{"compound": "CdZn4Te4S", "space_group": "Imm2", "system": "neutral S vacancy, S-rich", "method": "r2SCAN+rVV10", "E_form [eV]": 3.37}
{"compound": "(010)-oriented monoclinic FeSn(PO4)2 surface", "space_group": "P21/m", "system": "top layer 2 O, then FeSnP2O4", "method": "r2SCAN+U", "E − E_VBM of occupied surface states [eV]": 0.10, "isotropic surface stress f (tensile positive) [N/m]": -0.3}
{"compound": "clinopyroxene magnesium metagermanate", "system": "Li-for-Mg substitution (Li_Mg), 4e site at (0, 0.73, 0.25), most favorable growth conditions for the defect", "method": "r2SCAN with HSE06 band edges", "remark": "further charges may be stable", "ΔH_f (E_F = E_VBM + E_g/2) [eV]": 0.84}
{"compound": "alpha-beryllium oxide", "system": "F–F complex (F_O–F_O)", "method": "HSE06", "remark": "F_O–F_O(-3) may not be converged", "ε(3−/2−) − E_v [eV]": 8.54, "E_c − ε(3−/2−) [eV]": 1.04}